DFT results

With DFT (PBEsol), we obtain for PbCu<sub>2</sub>SiS<sub>4</sub> (space group P3<sub>2</sub>21) a density ρ of 5.24 g cm⁻³ and an energy relative to competing phases of 11 meV/atom. In the lab, PbCu2SiS4 (α, trigonal) shows a density of 5.0664 g/cm³ (calculated from X-ray cell).